| formula | symmetry | theory | K_0 [GPa] |
|---|---|---|---|
| tetragonal LaRh2Ga2 | P4/nmm, No. 129 | DFT-PBEsol | 129 |
| Sc6IrCo5 | Cmmm | SevenNet-0 (machine-learned potential) | 149 |
| delafossite ScCuO2 | R-3m | DFT (r2SCAN) | 149 |
| tetragonal Al4CN2O | I-42m, No. 121 | SevenNet-l3i5 (machine-learned potential) | 171 |